Computed values

compound, space group, case, theory, remark, result
Au2 Mn2 Te1, No. 129, -, r²SCAN+rVV10, -, density 9.69 g/cm³; energy above competing phases 214 meV/atom; cohesive energy 3.60 eV/atom; states at Fermi level 0.30 per eV per atom
As1 Ba1 Ga1 Ge1 Mn1 Ni3 Zn1, No. 129, -, r²SCAN, -, volume 17.2 Å³/atom
B3 Ir5 Sc1 Sn1, No. 26, -, HSE, -, computed band gap 0.00 eV
hexagonal Al4SiC4, -, -, the RPA on formation and cohesion (on r²SCAN's orbitals), -, formation energy by the RPA -0.16 eV per atom; cohesive energy by the RPA 5.25 eV per atom
Hg1 O3 Zn2, No. 31, -, r²SCAN+rVV10, -, density 8.29 g/cm³; energy above competing phases 123 meV/atom; cohesive energy 3.25 eV/atom; states at Fermi level 0.00 per eV per atom
Ba2C3, Immm, -, "the learned potential PET-MAD, at its own relaxed structure and not DFT's", -, "volume in a learned potential, at its own relaxed structure 23.12 Å³ per atom; formation energy in a learned potential, at its own relaxed structures -0.170 eV per atom; energy above rivals in a learned potential, at its own relaxed structures -59 meV per atom"
Ba5 Nb2 Rb1 Te10, No. 97, -, r²SCAN, -, volume 39.0 Å³/atom
Cl1 Li1 Lu1 N3 O9, No. 1, -, HSE, -, computed band gap 5.60 eV
Ca1 N1 Nb1 O2, No. 26, -, r²SCAN, -, electronic permittivity by r2SCAN 6.31
O5 Pt3 Rh1, No. 10, -, r²SCAN+rVV10, -, formation energy -0.60 eV/atom
B4 Be1 C4 Mg1, No. 8, -, r²SCANh, -, volume 8.6 Å³/atom
full-Heusler Co2TiSi(1 1 1), -, -, r²SCAN, -, surface energy 2.75 J/m2
defect chalcopyrite HgGa2Se4, -, -, r²SCAN+rVV10, -, shear modulus 22 GPa; Young's modulus 55 GPa
LaFeGa5Ge, P4mm, -, r²SCAN, -, magnetic moment 0.00 μB/atom
Zr5GaBi2, Pnma, -, r²SCAN+rVV10, -, volume 22.4 Å³/atom
In1 Na1 O4 Sn1, No. 14, -, HSE, -, formation energy -1.70 eV/atom
Be3 Si20 Sr4, No. 223, -, r²SCAN, -, volume 19.5 Å³/atom
B1 Bi1 Cr1 P1 Te6, No. 146, -, r²SCAN+rVV10, -, density 6.09 g/cm³; energy above competing phases 97 meV/atom; cohesive energy 3.30 eV/atom
Br3 H1 Mn4 Te2, No. 4, -, r²SCAN+rVV10, -, largest atomic moment 4.31 μB; magnetisation 0.00 T; lead of parallel spins over the best other order -205 meV per magnetic atom
Co1 Pb1, No. 191, -, r²SCAN, -, largest atomic moment 1.63 μB; magnetisation 0.02 T; size of the spin polarisation at Fermi level 1 %; lead of parallel spins over the best other order -29 meV per magnetic atom
B4 Mo1, No. 194, -, r²SCAN, -, volume 8.2 Å³/atom
Ca1 Cr1 O6 Si2, No. 15, -, r²SCAN+U, -, formation energy -2.96 eV/atom
CuVO2, R-3m, -, r²SCAN+rVV10, -, volume 10.7 Å³/atom
anti-CdCl2-type Cs2O, R-3m, -, r²SCAN, -, magnetic moment 0.00 μB/atom
Cu1 O3 Sn1, No. 9, -, r²SCAN+U, -, computed least direct gap 1.80 eV
FeOsO4, P-421m, -, r²SCAN, -, formation energy -1.36 eV/atom
Ba1 Ni2 O6 Si1, No. 166, -, r²SCAN+U, the magnetic order is undecided, magnetic moment 0.04 μB/atom
Al1 Nb2 Ti1, No. 131, -, r²SCAN, -, formation energy -0.23 eV/atom
Si3 Sr3 Y2, No. 64, -, r²SCAN, -, formation energy -0.56 eV/atom
Mn2Pd9Cd, P4/mmm, -, r²SCAN, -, bulk modulus 159 GPa
Bi1 Cd1 Na1, No. 62, start: HSE06, G0W0 from HSE06 with spin-orbit coupling, -, margin of the class by G0W0 1.01 eV; inversion energy by G0W0 (negative if inverted) -1.01 eV; lasting inversion energy by G0W0 -1.01 eV
As2 Cs2 Ni1, No. 51, -, r²SCAN, -, volume 35.9 Å³/atom